DFT results

Ca2HgI4 [R-3m], neutral Hg vacancy, 28-atom cell, from the pure elements; rVV10; ΔE$_{f}$ 0.02 eV
ordered Ba$_{0.25}$Sr$_{0.75}$O [Pm$\bar{3}$m, No. 221]; DFT-PBEsol; calculated widest band gap in the vicinity of the Fermi level 2.321 eV; calculated E$_{gap}$ (HOMO-LUMO) 2.321 eV
Ni$_{3}$AuCa$_{2}$Ge$_{4}$ [P$\bar{4}$m2, No. 115], neutral antisite Ge on the Ni sublattice ($\mathrm{Ge_{Ni}}$) (4-fold site), 30-atom host supercell; r2SCAN+rVV10; density of states N(E) averaged over approximately E$_{F}$ ± 0.4 eV 0.414 states/eV per atom
CsVO$_{3}$ (cesium metavanadate) [Pbcm, No. 57], (010) surface plane, thickness t = 12.1 Å; DFT (LDA); calculated E$_{g}$ 2.84 eV; vs lab value: bulk CsVO3 (Pbcm): optical gap 3.37 eV (powder, indirect, Tauc plot)
MoZr$_{2}$Ge$_{6}$ [C222, No. 21], (001) surface plane, thickness t = 6.9 Å; DFT-PBEsol (remark: doubtful); density of states N(E) averaged over approximately E$_{F}$ ± 0.2 eV 0.655 states/eV per atom
SiO$_{2}$ (silica) [I$\bar{4}$2d, No. 122], Cd substituting for Si ($\mathrm{Cd_{Si}}$), 1 of 16 replaced; DFT (LDA); calculated widest band gap in the vicinity of the Fermi level 4.668 eV; calculated E$_{gap}$ (HOMO-LUMO) 0.000 eV; vs lab value: undoped SiO2 (amorphous, fused silica): band gap 8.9 eV
La8AgGa2 [C2/m], (010) surface, 7.7 Å film; DFT (r2SCAN); density of states N(E) averaged over approximately E$_{F}$ ± 0.2 eV 1.142 states/eV per atom
CuY$_{3}$ [P4/mmm, No. 123], (110) surface plane, thickness t = 7.3 Å; DFT (LDA); density of states N(E) averaged over approximately E$_{F}$ ± 0.2 eV 1.562 states/eV per atom
Sc4C2SbTe [P-6m2], (11-20) surface, 6.9 Å film; DFT-PBEsol; surface formation energy 1.30 J/m²
Ge2Te3 [P-31m], sheet, 4 layers; r2SCAN+SOC; density of states N(E) averaged over approximately E$_{F}$ ± 0.2 eV 0.351 states/eV per atom
CuAu5Sn4 [I4]; DFT-PBEsol; formation energy per atom -0.13 eV per atom
Au$_{2}$MnMg, (110) film, about 9 Å thick, with cadmium in place of the outermost magnesium; hybrid DFT (HSE06); calculated E$_{g}$ 0.00 eV
CoV$_{11}$ [Immm, No. 71]; r2SCAN+rVV10; density of states N(E) averaged over approximately E$_{F}$ ± 0.4 eV 1.219 states/eV per atom
Fe3Co [I4/mmm], neutral O interstitial, 32-atom cell; DFT-PBEsol; density of states N(E) averaged over approximately E$_{F}$ ± 0.4 eV 0.835 states/eV per atom; spin polarization ratio near the Fermi energy -0.93 %; net spin magnetisation per cell 70.31 μB; largest local magnetic moment (spin contribution) 2.666 μB
Ti3MoC3 [Cmcm], (001) surface, 6.4 Å film; r2SCAN+SOC; workfunction 4.08 eV
BeO (beryllium oxide) [Pm$\bar{3}$n, No. 223], neutral O interstitial ($\mathrm{O_{i}}$), 48-atom host supercell; DFT (r2SCAN); calculated widest band gap in the vicinity of the Fermi level 5.749 eV; calculated E$_{gap}$ (HOMO-LUMO) 5.749 eV; vs lab value: undoped BeO (P63mc): band gap 10.4 eV
TaSi [P2$_{1}$3, No. 198], (001) surface plane, thickness t = 10.0 Å; DFT (r2SCAN); workfunction 4.07 eV
BaIn2Te4 [P4/nbm]; DFT (LDA) (remark: doubtful: it includes the strain energy of another functional's geometry); formation energy per atom -0.72 eV per atom
orthorhombic CoYbO$_{3}$; hybrid DFT (HSE06) (remark: 4f levels left out); calculated E$_{g}$ (direct) 3.290 eV
Cu$_{5}$Au$_{6}$Ni [Immm, No. 71], (001) surface plane, thickness t = 17.9 Å; DFT (r2SCAN); density of states N(E) averaged over approximately E$_{F}$ ± 0.2 eV 0.332 states/eV per atom
AlZnNO [Pca2$_{1}$, No. 29], (100) surface plane, thickness t = 8.2 Å; OFR2; ionization energy 5.46 eV
Y2Ge3N4O3, (100) film, about 8 Å thick (on the ordered crystal's own axes), with Sb for the outermost N; DFT-PBEsol; mean nearest-neighbour distance 1.963 Å; thickness excluding van der Waals radii 8.529 Å; substituent–host nearest-neighbor distance in the film 2.596 Å
Au$_{3}$LaSr [Cmcm, No. 63]; vdW-DF3-opt1 (remark: doubtful: it includes the strain energy of another functional's geometry); formation energy per atom -0.79 eV per atom
K2InBiCl6 [R3], neutral K vacancy (site 2 of 2), 30-atom cell; WC (remark: doubtful: the moment doesn't fit the electron count, so bands are partly filled on this k-mesh); net spin magnetisation per cell 0.556 μB; largest local magnetic moment (spin contribution) 0.190 μB
Ag$_{6}$SiSO$_{8}$ [I4$_{1}$/amd, No. 141], Ta substituting for Ag ($\mathrm{Ta_{Ag}}$) (5-fold site), 1 of 12 replaced; DFT (r2SCAN); c-axis length 18.88 Å; average nearest-neighbor distance at the 2-coordinate dopant site 1.915 Å; relative change in mean atomic volume 1.384 %
tetragonal Nb$_{4}$N$_{3}$, Mg substituting for Nb ($\mathrm{Mg_{Nb}}$) (4-fold site), 1 of 20 replaced; r2SCAN+SOC; density of states N(E) averaged over approximately E$_{F}$ ± 0.4 eV 0.379 states/eV per atom
Sc$_{6}$Sb$_{3}$AsSe$_{2}$ [C2/m, No. 12]; r2SCAN+D3(BJ); atomic volume 22.4 Å^3/atom
AlAuCa [P4/nmm, No. 129], (100) surface plane, thickness t = 6.4 Å; PET-OMAD-S (machine-learned potential); surface formation energy 0.96 J/m²
Cu$_{4}$Pt$_{2}$Co [Immm, No. 71], (100) surface plane, thickness t = 4.0 Å; r2SCAN+rVV10; calculated E$_{g}$ 0.00 eV
ordered CdS$_{0.5}$Te$_{0.5}$ [R3m, No. 160], (11$\bar{2}$0) surface plane, thickness t = 6.5 Å; DFT-PBEsol; CBM depth below vacuum 3.98 eV
GaNi$_{2}$Ta [Fm$\bar{3}$m, No. 225], (110) surface plane, thickness t = 10.4 Å; DFT (LDA) (remark: doubtful: it includes the strain energy of another functional's geometry); surface formation energy 2.33 J/m²
GaFe$_{7}$N$_{2}$ [Fm$\bar{3}$m, No. 225], neutral missing Fe atom ($\mathrm{v_{Fe}}$) (12-fold site), 40-atom simulation cell, with respect to the elemental phases; PET-OMat-S (machine-learned potential); ΔE$_{f}$ 0.98 eV